First-principles data

Compound, Symmetry, Case, Method, Remark, Result, expt.
GaAl3N4 (gallium aluminum nitride), Pm, "neutral V_N center (site 1 of 4), pure-element reservoirs, 32-atom supercell", PET-OMat-S (machine-learned potential), -, defect formation energy 4.13 eV, -
Tl3VSe4, I-43m, -, PBEsol, -, lattice constant a 7.659 Å, -
CoAg, P4/nmm, "(110) surface, 3.9 Å film", PBEsol, -, net moment 0.94 μB/atom, -
BiSc2O4Br (101) surface, P4/mmm, 3.6 Å slab, PBEsol, -, surface energy 0.55 J/m2, -
theta-Al2O3, C2/m, "(100) surface, 17.4 Å film", HSE06@PBE, -, ionization energy 8.21 eV, -
Fe4RhCo3 intermetallic, P4/mmm, "neutral V_Rh center, pure-element reservoirs, 32-atom supercell", r²SCAN, doubtful: it includes the strain energy of another functional's geometry, defect formation energy 1.45 eV, -
CoNiCu intermetallic, Imm2, "(010) surface plane, 8.8 Å slab", optB88-vdW, -, surface energy 2.42 J/m2, -
Nb2O5 (niobium oxide), P2_1/m, "free-standing 2D crystal, 1 monolayer", PBE, doubtful, hole mass (harmonic mean over directions) 1.573 m_e, -
Ga2AlAs3 (gallium aluminum arsenide), Imm2, "neutral V_Ga center, pure-element reservoirs, 30-atom supercell", PBEsol, -, defect formation energy 3.51 eV, -
In5P4Sb (11-20) surface, R3m, 6.4 Å slab, vdW-DF-cx, -, ionization energy 4.98 eV, -
CaMg2I6 (calcium magnesium iodide), -, free-standing 2D crystal, PBEsol, -, calculated widest gap near the Fermi level 3.583 eV; calculated gap between filled and empty levels 3.583 eV, -
HfTiCl8, P2, "Nb substituting for Ti, 1 in 4", HSE06+D3(BJ)-ATM, -, calculated widest gap near the Fermi level 2.211 eV; calculated gap between filled and empty levels 1.406 eV; net spin moment of the cell 1 μB; largest spin moment on one atom 0.577 μB, -
Li7Pb2, Cmmm, "Sb substituting for Pb (next to 13 Li and 1 Pb), 1 in 8", PBE, -, density of states within about 0.4 eV of the Fermi level 0.223 states/eV per atom, -
Si4GeC3, P-43m, "N substituting for C, 1 in 12", PBEsol+D3(BJ), doubtful: it includes the strain energy of another functional's geometry, substitution energy -1.45 eV, -
W3Mo intermetallic, Immm, "(010) surface plane, 6.8 Å slab", PBE, -, work function 4.78 eV, -
dhcp Al (0001) surface, P6_3/mmc, 4.7 Å slab, PBEsol+D3(BJ), -, surface energy 1.28 J/m2, "Al (Fm-3m): mean surface energy 1.1 J/m² (300 K, approximate)"